DFT results

With r2SCAN+rVV10, we obtain for a shorted capacitor of polar (Pca21) ZrO2 (001) between W(110) electrodes (8 cation planes thick, bcc W strained to fit the film, abrupt single-domain model, polarization counted from cubic fluorite, with 1/2 O removed and 1/2 F added for each outermost cation at its top interface, polarized away from the top interface, planes counted from the interface that the polarization points away from) (remark: not checked against measurements) a mean QTAIM charge of the cations in cation plane 7 of 2.67 e and a mean QTAIM charge of the cations in cation plane 8 of 2.28 e.

Calculations on an orthorhombic (Pca2_1) HfO2(001) ferroelectric capacitor with Ti-terminated TiN(111) electrodes at zero bias (10 cation planes thick, rock-salt TiN strained to fit the film, abrupt single-domain model, polarization counted from cubic fluorite, planes counted from the interface that the polarization points away from) with r2SCAN+rVV10 (remark: not checked against measurements) yield a mean QTAIM charge of the cations in cation plane 7 of 2.66 e, a mean QTAIM charge of the cations in cation plane 8 of 2.65 e, a mean QTAIM charge of the cations in cation plane 9 of 2.64 e and a mean QTAIM charge of the cations in cation plane 10 of 1.89 e.

With r2SCAN+rVV10, we obtain for an MFM capacitor at 0 V (ferroelectric: tetragonal P4mm PbZr0.5Ti0.5O3 (001), both electrodes: V (001)) (16 cation planes thick, ending in (Zr,Ti)O2 below and PbO above, ordered alloy, bcc V strained to fit the film, single domain, polarized away from the top interface, planes counted from the interface that the polarization points away from) (remark: not checked against measurements; the electrode is strained by up to 5.3%; an interface reacted) a mean QTAIM charge of the cations in cation plane 7 of 1.40 e, a mean QTAIM charge of the cations in cation plane 8 of 2.47 e, a mean QTAIM charge of the cations in cation plane 9 of 1.40 e, a mean QTAIM charge of the cations in cation plane 10 of 2.46 e, a mean QTAIM charge of the cations in cation plane 11 of 1.40 e and a mean QTAIM charge of the cations in cation plane 12 of 2.47 e.

With r2SCAN+rVV10, we obtain for a short-circuited Pt(111)/wurtzite Al0.67Sc0.33N(0001)/Pt(111) capacitor (8 cation planes thick, ordered alloy with zigzag chains of the rarer cation, fcc Pt strained to fit the film, single domain, with 1/3 O added for each outermost cation at its top interface, polarized toward the top interface, planes counted from the interface that the polarization points away from) (remark: not checked against measurements; an interface reacted) a mean QTAIM charge of the cations in cation plane 7 of 2.23 e and a mean QTAIM charge of the cations in cation plane 8 of 2.20 e.

With r2SCAN+rVV10, we obtain for an MFM capacitor at 0 V (ferroelectric: tetragonal P4mm PbZr0.5Ti0.5O3 (001), both electrodes: Ni (001)) (17 cation planes thick, ending in (Zr,Ti)O2, ordered alloy, fcc Ni strained to fit the film, abrupt single-domain model, planes counted from the interface that the polarization points away from) (remark: not checked against measurements) a mean QTAIM charge of the cations in cation plane 7 of 2.47 e, a mean QTAIM charge of the cations in cation plane 8 of 1.40 e, a mean QTAIM charge of the cations in cation plane 9 of 2.47 e, a mean QTAIM charge of the cations in cation plane 10 of 1.40 e, a mean QTAIM charge of the cations in cation plane 11 of 2.47 e and a mean QTAIM charge of the cations in cation plane 12 of 1.40 e.